Formula  Symmetry  Theory  Atomic volume [Å^3/atom]
Rb₂CdGeS₄  I-4, No. 82  r2SCAN  28.7